Calculated properties

BSE on r2SCAN run on sulfur(IV) fluoride (No. 43) finished: linear dichroism in S K-edge XAS = 1.52 Mb, redshift of the first sulfur K-edge peak from the conduction band onset by the Bethe-Salpeter equation = 7.4 eV